When Bi6GeTe10 (R-3m) is calculated with r2SCAN+rVV10, the first moment of the normalized bismuth partial phonon density of states is 69 cm-1, the first moment of the normalized germanium partial phonon density of states is 83 cm-1 and the first moment of the normalized tellurium partial phonon density of states is 92 cm-1.